Calculated properties

At the HSE06 level, Si on Hf's site next to Ta on Hf's site in monoclinic HfO2 (space group P21/c) (in its lowest form at each charge) (remark: not checked against measurements) shows a lowest principal elastic dipole moment at charge +1 and E_F = E_v (positive sign: defect expands the lattice) of -21.1 eV, an intermediate principal component of the defect elastic dipole in charge state +1, Fermi energy at the valence-band maximum, positive for a defect that expands the host of -3.5 eV and a largest principal value of the elastic dipole tensor in charge state +1 with the Fermi level at the VBM (positive for lattice expansion) of -0.1 eV.

At the r2SCAN level, an O atom (bonded to 3 In; to 4 In without the defect; 2.73 Å from the defect) at an O vacancy with one H 3.2 Å away (charge -1; as H on metal; the missing O was bonded to 4 In; the metals nearest to the vacant site are In at 1.8 Å, In at 1.8 Å, In at 2.4 Å, In at 3.8 Å and In at 3.8 Å) in amorphous In-Ga oxide (In:Ga = 3:1) (remark: not checked against measurements; a learned potential made the glass; metals trap two of the electrons, and in HSE06 such forms are almost never as stable as charge +1; without the cell's charged background, about 0.2 eV higher per unit of positive charge; with the core hole its sign may differ) shows an initial-state O 1s core-level binding energy shift relative to the O average in the defect-free film of -0.98 eV and an initial-state O 1s core-level shift (CLS) from the same atom's binding energy in the pristine structure of -0.53 eV.

At the RPBE//rev-vdW-DF2 level, the reaction Al(CH3)BrCl* → Al(CH3)Cl* + Br* on Al-terminated D023-ZrAl3(110) shows an activation barrier relative to the adsorbed reactant of 0.05 eV and an E_TS relative to the gas-phase reactant of -1.09 eV.

According to HSE06 on r2SCAN geometries, 4H-SiC (P63mc) doped with cadmium to 1.3×10²¹ cm⁻³ (2.78% of the carbon sites) (neutral dopant in a periodic supercell, hexagonal site with 4 Si neighbors, undoped r2SCAN lattice parameters, 3m site symmetry, without SOC) (remark: not checked against measurements; another form is close in energy, and other methods may prefer it) has a dopant-induced VB edge shift (host-core reference) of -0.158 eV, a band-unfolding weight of the VBM state of 83 %, a Cd contribution to the valence band maximum of 0.4 %, a VB edge exchange splitting (minority spin minus majority spin) of 0.006 eV, a change in CBM energy due to doping, with the host atom cores as reference of 0.107 eV and a spectral weight retained by the conduction band edge of 83 %.

According to r2SCAN, Ni at the Ru(0001)/O-terminated α-quartz SiO2(0001) coincidence interface (Γ = 1/0.82 atoms/nm², 13:4 interface supercell, twisted by 13.9°, SiO2 lattice strained -0.9% and -0.9%) (remark: not checked against measurements; an idealized interface, with no sites tried inside the SiO2; the fracture surfaces are metastable; the bare oxygen-rich face may have a lower form) has a free-surface segregation energy of a solute from a substitutional site in bulk Ru to the Ru fracture surface (negative if bound) of -0.50 eV.

According to transition-state theory on rev-vdW-DF2 with r2SCAN+rVV10's prefactor, a single Hf atom adsorbed on clean WC(0001) with W as the outermost layer (remark: the same calculation in r2SCAN+rVV10 missed its lab check on barriers) has a per-path rate constant for hopping in the lowest-barrier direction at 25 °C of 3.3e+09 s⁻¹, a per-path rate constant for hopping in the lowest-barrier direction at 100 °C of 1.1e+10 s⁻¹ and a per-path rate constant for hopping in the lowest-barrier direction at 250 °C of 4.6e+10 s⁻¹.

At the r2SCAN+rVV10 level, the reaction O-Sn(NMe2)3* + H2S → O-Sn(NMe2)2(SH)* + HNMe2 (co-reactant's ligand exchange; following O-H* + Sn(NMe2)4 → O-Sn(NMe2)3* + HNMe2; the grafted Sn is bonded to one O of the surface) on α-cristobalite SiO2(101) with a single-silanol density of 4.9 nm⁻² (1.63 nm² supercell) shows a length of the newly formed Sn–S bond in the product of 2.40 Å.

At the RPBE//rev-vdW-DF2 level, SiH4 adsorbed on Si-terminated CoSi2(111) precovered with 2.7 Me-amd per nm² (1.49 nm² cell, Me-amd: N,N'-dimethylacetamidinate) (remark: the same calculation in rev-vdW-DF2 missed its lab check on clean surfaces; the layer rearranges into a lower form than its reference; the layer has a lower arrangement that the search missed; the clean surface's cell may differ in width) shows a weakening of adsorption relative to the clean surface (positive if weaker) of 0.25 eV.

According to PBEsol on HSE06 geometries, chlorine replacing oxygen complexed with fluorine replacing oxygen (Cl_{O}–F_{O}) in m-ZrO2 (charge -1, spin 1/2, on the O site with 3 Zr at a mean 2.09 Å and the O site with 3 Zr at a mean 2.09 Å, about C1 symmetry, nucleus: Zr with 6 O at 2.09 to 2.37 Å and 1 Cl at 2.49 Å, with the most spin) (remark: not checked against measurements; this charge is never the stable one) has a quadrupole interaction constant eQV_zz/h for zirconium-91 of -17.5 MHz.

At the rev-vdW-DF2//r2SCAN+rVV10 level, the reaction HCl(g) → HCl(surface, split or whole) on tetragonal SrTiO3(001) with a SrO top layer, initially bare, after 7.4 HCl per nm² are adsorbed (1.21 nm² surface cell) (remark: not checked against measurements; a rebuilt layer, which a real surface needn't reach) shows a ΔE_r averaged over coverage from 0 to this value of -1.78 eV and a mean differential reaction energy over the coverage step from 5.0 per nm² to this coverage of -1.30 eV.

At the optB88-vdW//rev-vdW-DF2 level, the surface reaction HCOOH* → HCO* + OH* on Mo(110) precovered with 2.3 (EtCp)/nm² (surface cell area 1.75 nm²) (remark: the same calculation in rev-vdW-DF2 missed its lab check on clean surfaces' barriers; any barrier to entering the layer is left out) shows an E_TS relative to the gas-phase reactant of -1.14 eV.

According to r2SCAN, an O atom (bonded to 3 In and 1 Ga; 2.91 Å from the defect) at an O vacancy (charge 0; the missing O was bonded to 2 In and 1 Ga; nearest metals In at 1.7 Å, In at 1.9 Å, Ga at 2.6 Å, Ga at 3.1 Å and Ga at 3.4 Å) in In-Ga-Zn oxide (amorphous, 3:2:1 metal atomic ratio) (remark: such values missed their lab check; a learned potential made the glass) has a ¹⁷O quadrupolar coupling constant C_Q of -1.21 MHz and an electric field gradient asymmetry parameter of 0.23.